Formula; Symmetry; Case; Theory; Remark; Result
CeCuGe; P6₃/mmc; neutral missing Ce atom, 24-atom supercell; DFT-PBEsol; -; "density of states within about 0.4 eV of the Fermi level 2.827 states/eV per atom; spin polarisation near the Fermi level 41.82 %; net spin moment of the cell 3.778 μB; largest spin moment on one atom 0.559 μB"
BaCaZn(110) surface; P4/mmm; 10.9 Å thick; DFT-PBEsol; -; density of states within about 0.2 eV of the Fermi level 1.103 states/eV per atom
In₃Pd₂; P-3m1; Sb dopant on an In site (11-fold site), on 1 of 18 sublattice sites; DFT (LDA); doubtful: it includes the strain energy of another functional's geometry; substitution energy 0.34 eV
ClIZr; C2/m; atomically thin sheet, 1-layer; PET-OMAD-S+D3(BJ) (machine-learned potential); -; cleavage energy 0.52 J/m²
NbNiSi(001) surface; Pnma; 7.0 Å thick; DFT-PBEsol; -; density of states within about 0.2 eV of the Fermi level 0.975 states/eV per atom
Mo₂NbPt; P4₂/mmc; Re dopant on a Mo site, on 1 of 16 sublattice sites; DFT-HSE06; -; density of states within about 0.4 eV of the Fermi level 0.832 states/eV per atom
CoFe₃Mn(010) surface; Cm; 5.9 Å thick; DFT-PBEsol; -; surface energy 2.92 J/m²
PbSe₆Sn₅(010) surface; C2/m; 19.0 Å thick; DFT-HSE06; -; electron affinity 4.29 eV
BC₄CuN₄; P-43m; Ta dopant on a Cu site, on 1 of 4 sublattice sites; evGW0@r2SCAN; -; calculated gap between filled and empty levels 2.155 eV
ordered NbMnNiAl₀.₅Ga₀.₅; P-4m2; -; TPSS; doubtful: it includes the strain energy of another functional's geometry; energy of mixing from NbMnNiAl and NbMnNiGa in the F-43m structure -0.069 meV/atom
AsPd₃Se; C2/m; -; HSE03; -; calculated band gap 0.00 eV
LaAgInGa; F-43m; (110) surface, 5.0 Å film; MACE-MPA-0 (machine-learned potential); -; surface energy 0.66 J/m²
ordered Al₁.₅In₀.₅O₃; Cm; -; PBE0@PBE; -; calculated band gap 5.79 eV
BrCl₂Cs₄H; P2/m; neutral missing Cs atom (next to 1 Br, 3 Cl and 2 H), 32-atom supercell; DFT-r2SCAN; -; "mean outward shift of the defect site's first shell of neighbours 0.302 Å; largest shift of a host atom 0.523 Å"
GePtRh(110) surface; F-43m; 6.1 Å thick; DFT-r2SCAN; -; work function 5.17 eV
CuHf₄Si; P4/mcc; Zr dopant on a Hf site, on 1 of 16 sublattice sites; PET-OMat-S (machine-learned potential); -; substitution energy -0.04 eV
AuPd₈Sn₂(001) surface; C2/m; 12.1 Å thick; DFT-r2SCAN; -; surface energy 1.37 J/m²
Al₂In₃N₃P₂; Cm; neutral missing In atom (site 2 of 3), 30-atom supercell; mTASK; -; "calculated widest gap near the Fermi level 1.387 eV; calculated gap between filled and empty levels 0.000 eV"
shandite-type Pb₂Pd₃Se₂; -; -; rev-vdW-DF2; -; density of states within about 0.4 eV of the Fermi level 0.379 states/eV per atom
AgBiSn(100) surface; I4mm; 8.4 Å thick; DFT-HSE06; -; work function 4.11 eV
PdTiZr; P4/mmm; -; PET-OMAD-S (machine-learned potential); -; "elastic constant C44 74.31 GPa; Poisson's ratio (Hill average) 0.340; longitudinal speed of sound in a polycrystal 4.970 km/s; transverse speed of sound in a polycrystal 2.447 km/s; elastic Debye temperature 315.2 K"
Ba₄ORh; P2/m; neutral Rh self-interstitial, 24-atom supercell; DFT-HSE06; -; density of states within about 0.4 eV of the Fermi level 0.489 states/eV per atom
ordered Sn₀.₁Ge₀.₃Si₀.₆; I-4m2; neutral Ge self-interstitial, pure-element reservoirs, 30-atom supercell; vdW-DF2; doubtful: it includes the strain energy of another functional's geometry; formation energy 4.88 eV
Ga₃Ni₂Ru; P4/mmm; -; DFT-r2SCAN; -; density of states within about 0.2 eV of the Fermi level 0.350 states/eV per atom
CMg₂(110) surface; Fm-3m; 3.8 Å thick; PBEsol+D3(BJ); doubtful: it includes the strain energy of another functional's geometry; surface energy 1.65 J/m²
GaN; -; (110) thin film, roughly 8 Å in thickness, outermost Ga sites occupied by Al; DFT (LDA); doubtful: the gap is so narrow that the bands may be crossed or inverted; calculated smallest direct gap 0.134 eV
MnPd2Au; P4/mmm; neutral Pd vacancy, 32-atom cell; DFT-PBEsol; -; "density of states within about 0.4 eV of the Fermi level 0.475 states/eV per atom; spin polarisation near the Fermi level 15.88 %; net spin moment of the cell 34.71 μB; largest spin moment on one atom 4.007 μB"
orthorhombic O₄PV; Cmcm; neutral antisite P on the vanadium sublattice, 36-atom supercell; DFT-r2SCAN; not the ground state; "mean outward shift of the defect site's first shell of neighbours 0.090 Å; largest shift of a host atom 0.472 Å"
AlGa₂In₃Sb₆; P-4m2; Cd dopant on a Ga site, on 1 of 4 sublattice sites; DFT-PBEsol; -; substitution energy 0.52 eV
Ga₅InSe₃Te₃; Cm; atomically thin sheet, 1-layer; HSE06+D3; -; "mean distance to the nearest neighbour 2.520 Å; height between the outermost atoms 5.524 Å; lattice constant a 3.961 Å; lattice constant b 23.39 Å"
O₉Pb₂SrTi₃; Pm; -; r2SCAN+SOC; -; "calculated widest gap near the Fermi level 2.387 eV; calculated gap between filled and empty levels 2.387 eV"
CuIn₂Sb₂(001) surface; P2₁/c; 11.2 Å thick; DFT-HSE06; -; work function 3.86 eV